First-principles data

Task: estimate the HSE06 hybrid DFT result for Sc3SbIn2F14 in Imm2, No. 44.
Answer: calculated Eg (direct) 5.116 eV